Calculations on rhombohedral La4ZrN4 (space group R-3m) with r²SCAN yield a transport spin polarization (negative if minority spins dominate) of 0.00 %, a lowest Drude plasma frequency in any crystal direction of 3.04 eV, a maximum directional plasma frequency ωp,max of 3.66 eV, a resistivity scaling figure of merit ρ0 × λ of 18.5 10⁻¹⁶ Ω m², a (ρλ)_min (best transport axis) of 16.8 10⁻¹⁶ Ω m² and a ρ0λ along the worst transport axis of 23.4 10⁻¹⁶ Ω m².

Calculations on orthorhombic Y5AsS4 (space group Immm) with r²SCAN yield a transport spin polarization (negative if minority spins dominate) of 0.00 %, a lowest Drude plasma frequency in any crystal direction of 5.05 eV, a maximum directional plasma frequency ωp,max of 6.16 eV, a resistivity scaling figure of merit ρ0 × λ of 13.1 10⁻¹⁶ Ω m², a (ρλ)_min (best transport axis) of 11.2 10⁻¹⁶ Ω m² and a ρ0λ along the worst transport axis of 15.8 10⁻¹⁶ Ω m².

With r²SCAN, we obtain for Mo4Ru (space group R-3m) a transport spin polarization (negative if minority spins dominate) of 0.00 %, a lowest Drude plasma frequency in any crystal direction of 6.33 eV, a maximum directional plasma frequency ωp,max of 6.63 eV, a resistivity scaling figure of merit ρ0 × λ of 6.5 10⁻¹⁶ Ω m², a (ρλ)_min (best transport axis) of 6.2 10⁻¹⁶ Ω m² and a ρ0λ along the worst transport axis of 7.3 10⁻¹⁶ Ω m².

With r²SCAN, we obtain for trigonal PtTe2 (space group P-3m1) a transport spin polarization (negative if minority spins dominate) of 0.00 %, a lowest Drude plasma frequency in any crystal direction of 4.13 eV, a maximum directional plasma frequency ωp,max of 4.44 eV, a resistivity scaling figure of merit ρ0 × λ of 18.6 10⁻¹⁶ Ω m², a (ρλ)_min (best transport axis) of 18.4 10⁻¹⁶ Ω m² and a ρ0λ along the worst transport axis of 19.1 10⁻¹⁶ Ω m².